Computed values

optB88-vdW predicts that MgTaIrZn (F-43m, No. 216) has a computed electronic band gap of 0.00 eV.
DFT-r2SCAN gives Na2CuAs (Cmcm, No. 63) (+1% uniaxial strain parallel to [001]) a computed electronic band gap of 0.83 eV.
DFT-HSE06 predicts that BaCuSn (P63/mmc) has a computed electronic band gap of 0.00 eV.
HSEsol predicts that NbPt2 (I4/mmm, No. 139) has a computed electronic band gap of 0.00 eV.
DFT (LDA) gives Ga2PN (P-4m2, No. 115) a computed electronic band gap of 0.00 eV.
DFT-HSE06 predicts that NaAgCdSnO4 (I-4, No. 82) has a computed electronic band gap of 1.67 eV.
PBEsol+SOC gives Ti3RhMnCo (I4/mmm, No. 139) a computed electronic band gap of 0.00 eV.
TM gives YLuV2Se8 (I-4, No. 82) a computed electronic band gap of 0.21 eV.
DFT (LDA) predicts that Sn2ZrS3Te3 (P3m1, No. 156) has a computed electronic band gap of 0.00 eV.
DFT-HSE06 gives RhAlCu6 (P4/mmm, No. 123) a computed electronic band gap of 0.00 eV.
DFT-r2SCAN predicts that InAl2NAs2 (Cm, No. 8) (in the InAl2NSb2 lattice) has a computed electronic band gap of 0.00 eV.
DFT-HSE06 predicts that MgCaZn3O5 (Imm2, No. 44) has a computed electronic band gap of 3.10 eV.